Calculated properties

Within DFT-r2SCAN, the (100) facet of Pd<sub>2</sub>Sn<sub>2</sub>Y (P4/nmm, No. 129) (d<sub>slab</sub> = 4.4 Å) is found to have a mean nearest-neighbour distance of 2.710 Å, a z<sub>max</sub> − z<sub>min</sub> of the slab's atomic positions of 3.338 Å and a closest atom–atom distance of 2.661 Å.
Mn4ZrTiSe8 (P-1) was studied in DFT-r2SCAN, where its formation enthalpy equals -1.1 eV atom⁻¹.
A lead dopant on an aluminum site (PbAl) in Al<sub>2</sub>Co<sub>2</sub>Ti (I4/mmm, No. 139) (on 1 of 10 sublattice sites) was studied in AM05, where its DOS within ~0.4 eV of E<sub>F</sub> equals 0.955 states/eV per atom, its spin polarisation in the vicinity of the Fermi level equals -30.46 %, its total spin magnetic moment of the cell equals 13.25 μB and its largest single-site spin moment (m<sub>max</sub>) equals 1.333 μB.
Within DFT-PBEsol, Ag<sub>2</sub>Cl<sub>5</sub>INa<sub>4</sub> (C2/m, No. 12) is found to have an ε(0) of 11.
The (010) facet of NiAs-type IrSn (d<sub>slab</sub> = 10.3 Å) was studied in SOGGA, where its DOS within ~0.2 eV of E<sub>F</sub> equals 0.432 states/eV per atom.
Within DFT-r2SCAN, a strontium dopant on a lead site (SrPb) (6-fold site) in minium (O<sub>4</sub>Pb<sub>3</sub>) (on 1 of 12 sublattice sites) is found to have an a-axis length of 8.867 Å, a c of 6.803 Å, a mean distance between the dopant and its 6 nearest neighbours of 2.443 Å and a ΔV<sub>atom</sub>/V<sub>atom</sub> of 1.730 %.
Al<sub>4</sub>GaN<sub>5</sub> (I-4, No. 82) was studied in DFT-PBEsol, where its G<sub>VRH</sub> equals 115.7 GPa, its Young's modulus E in the Hill approximation equals 290.6 GPa, its C<sub>11</sub> equals 321.9 GPa, its C<sub>12</sub> equals 116.4 GPa and its C<sub>13</sub> equals 155.3 GPa.
Within PET-MAD-S 1.6+D3(BJ) (machine-learned potential), H4NI (P4/nmm) is found to have a volume of 13 Å^3/atom.
A rhodium dopant on a beryllium site (RhBe) in zinc-blende BeS (on 1 of 27 sublattice sites) was studied in r²SCAN+D3(BJ)-ATM, where its total spin magnetic moment of the cell equals 3 μB and its largest single-site spin moment (m<sub>max</sub>) equals 1.560 μB.
An aluminum dopant on a cobalt site (Al<sub>Co</sub>) in CoMoTiV (P4mm, No. 99) (on 1 of 8 sublattice sites) was studied in r²SCAN+rVV10 (remark: doubtful: it includes the strain energy of another functional's geometry), where its ΔE<sub>sub</sub> equals -1.8 eV.
Within DFT-r2SCAN, Fe<sub>4</sub>NiPt<sub>4</sub> (I4/mmm, No. 139) is found to have a volume of 14 Å^3/atom.
An arsenic dopant on a germanium site (AsGe) (site 1 of 7) in C<sub>3</sub>Ge<sub>7</sub>Si<sub>6</sub> (R3m, No. 160) (14.3% As substitution) was studied in OFR2, where its DOS within ~0.4 eV of E<sub>F</sub> equals 0.172 states/eV per atom.